Compound; System; Theory; Remark; Result
pristine (001) facet of C54-type TiSi₂; "surface Si atom (bonded to 2 Si and 3 Ti, and to O of the adsorbate; 0.2 Å below the adsorbate-free surface's top heavy atom) beside reacted O3 (split into 3 × O (on Si and Ti)), coverage = 0.64/nm2"; r2SCAN on r2SCAN+rVV10 geometries; "the thin slab distorts; the surface is metastable, as it has a lower form; other products may be lower"; "Si Bader charge (ground state) 0.30 e; net Bader charge of the core-ionized silicon atom, core-hole charge included -0.37 e"
substitutional Ge atom in the top layer of W(100); -; rev-vdW-DF2; this method missed its lab check on pure metals; "substitution energy E_sub (Ge on the W site, elemental solid reference states) -1.68 eV; energy of segregation from the corresponding site 4.6 Å deep to this site (negative if favorable) -3.18 eV"
H₂(ads) on clean Ti(0001); adsorbed as the whole molecule, 0.84 per square nanometre; r2SCAN+rVV10; "the slab's magnetism is unchecked; the slab's magnetism is probably much exaggerated; at best metastable, as a reacted form is lower in r2SCAN+rVV10"; "E_def(surface) 0.04 eV; deformation energy of the adsorbate 0.18 eV; interaction energy between the distorted adsorbate and distorted surface -0.39 eV; nonlocal vdW term of the adsorption energy -0.06 eV; ΔZPE of adsorption 0.06 eV; largest harmonic wavenumber of the adsorbed species 2623 1/cm"
wurtzite gallium(III) nitride; Li_{Ga}, charge -1, spin 1/2, about C3v symmetry, nucleus: Ga with 4 N at 1.94 to 1.95 Å, 4.37 Å from the atom with the most spin, mean of 6 alike; r2SCAN on HSE06 geometries; "the isotropic part lacks core polarization; in a test radical the isotropic part was over 25% off the all-electron value"; "⁶⁹Ga isotropic hyperfine coupling -9.56 MHz; ⁶⁹Ga anisotropic hyperfine parameter b (A∥ = a + 2b) 0.86 MHz"